Simulation summary

Cs2BaCd2Te4 in C2/m, (010) surface, 7.1 Å film
functional: HSE06
calculated lowest direct bandgap: 1.044 eV

CdHgZnSe3 in Cm, (010) surface, 4.2 Å film
functional: r²SCAN
calculated lowest direct bandgap: 2.037 eV

Al₃GaP₃As, thin film exposing the (112̄0) face, thickness ≈ 10 Å, indices referred to the ordered cell, Sb substituted for the outermost As
functional: HSE06
calculated lowest direct bandgap: 2.353 eV

BZrN₂Cl in I4̄m2, no. 119, (1 0 0) surface, 7.8 Å thick
functional: GLLB-SC
calculated lowest direct bandgap: 4.546 eV

PtRbO₆I in P312, no. 149, (112̄0) surface, 5.2 Å thick
functional: r2SCAN+D3(BJ)
calculated lowest direct bandgap: 1.472 eV

In₂ScN₃ in P3̄m1, no. 164
functional: HISS
calculated lowest direct bandgap: 2.991 eV
directionally averaged hole effective mass (harmonic mean): 0.415 m_0

Al₂MgBa₂As₄ in C2/m, no. 12
functional: r2SCAN+rVV10
calculated lowest direct bandgap: 0.856 eV

stannite Cu2CdSiTe4 in I-42m, (100) surface, 12.2 Å film
functional: HSE06
calculated lowest direct bandgap: 1.183 eV

ScLiI₄ in C2/m, no. 12, 2D form, 4L
functional: HSE06+D3
calculated lowest direct bandgap: 2.641 eV

Zn₄HgS₂Te₃ in R3m, no. 160, (112̄0) surface, 8.3 Å thick
functional: mBEEF
calculated lowest direct bandgap: 1.688 eV

ZnNa₂PH in P2₁/m, no. 11
functional: HSE12
calculated lowest direct bandgap: 2.773 eV

Na₅HCl₄ in I4/mmm, no. 139
functional: PBEsol+D3(BJ)
calculated lowest direct bandgap: 4.269 eV

Sn₃K₂Te₅ in C2/m, no. 12, (1 0 0) surface, 13.6 Å thick
functional: PBEsol
calculated lowest direct bandgap: 0.325 eV

AlCuSSe in Cc, no. 9, (0 1 0) surface, 7.6 Å thick
functional: HSE06
calculated lowest direct bandgap: 2.985 eV

Ti₃MgO₆ in R3̄, no. 148, (112̄0) surface, 10.3 Å thick
functional: HSE06
calculated lowest direct bandgap: 1.543 eV

cuprous oxide (Cu₂O) in Cmcm, no. 63, (1 0 0) surface, 7.4 Å thick
functional: rVV10
calculated lowest direct bandgap: 0.998 eV
observed: bulk Cu2O (Pn-3m): band gap = 2.17 eV